Computed values

We ran r2SCAN meta-GGA on Si on In's site next to a vacancy of P in zinc-blende InP [F-43m] (charge +1, Cs symmetry, local vibrational mode: the 4th highest of 5, in a phonon gap) (remark: its lab check passed, but had no case like this) and found that its harmonic wavenumber is 191 cm⁻¹ and its ω$_{harm}$ (defect ²⁸Si → ³⁰Si) is 190 cm⁻¹.
We ran rev-vdW-DF2 on the band of the Si-O stretch of OH bonded to Hf and Si (one mode per cell) at the reacting site after the step O-H* + HfCl4 → O-HfCl3* + HCl on α-quartz SiO$_2$(0001) with a geminal silanol density of 9.7 nm⁻² (simulation cell of 1.4 nm²) (remark: such values missed their lab check in r2SCAN+rVV10; the product may have lower forms; less sure, as it couples to atoms that were held) and found that its harmonic wavenumber is 794 cm⁻¹.